NiZrO₃ (space group R-3), +1% (10-10) biaxial strain / DFT (PBEsol) / average volume per atom 11.2 Å^3/atom
SbN₉ (space group R-3), external pressure of 4 GPa / r2SCAN+D3(BJ) (remark: without LO-TO splitting) / highest phonon wavenumber at q = 0 (without LO–TO splitting) 2232 cm-1
Y₃Fe₂Mg (space group P4/mmm) / r2SCAN meta-GGA (remark: doubtful: it relaxed to a cell whose proportions differ from the given one's by over 8%) / lowest zone-center optical phonon frequency (negative if imaginary) 67.87 cm-1
Sr₂VWO₆ (space group Fm-3m) / r2SCAN meta-GGA (remark: not the ground state) / net magnetic moment μ 0.27 μ_B/atom
B6Sb5P (space group P31m) / DFT (PBEsol) (remark: without LO-TO splitting) / highest phonon wavenumber at q = 0 (without LO–TO splitting) 695 cm-1
Sr₂AlTaO₆ (space group I4/m), in the unit cell of Sr₂AlBiO₆ / HSE06 hybrid DFT (remark: doubtful) / calculated direct gap Eg,dir 5.128 eV
Mg3MoP4 (space group Pmn21), -0.5% uniaxial strain along [100] / PET-OMAD-S (machine-learned potential) (remark: without LO-TO splitting) / highest phonon wavenumber at q = 0 (without LO–TO splitting) 424 cm-1
MgCdHg₂S₄ (space group I-42m) / HSE06 hybrid DFT / calculated Eg 1.69 eV